Computed values

crystal & case & method & remark & result \\
\hline
reaction Ti(N(CH3)2)Cl* → TiCl* + N(CH3)2* on Si-terminated C49-TiSi2(021) (axes a < c < b) & - & rev-vdW-DF2 & this method puts whole depositions too far uphill & ΔE_rxn (species adsorbed separately) -0.22 eV \\
Co(0001) with its terrace covered by 1.2 I per nm² & etch step *CoI + *I → CoI2(g) (the Co is an adatom, and takes I from the terrace), 0.84 nm² supercell & r²SCAN+rVV10 & not checked against measurements & ΔEr for forming the adsorbed products, before they desorb 0.02 eV; reaction energy to the adsorbed product in its lowest form found -0.07 eV \\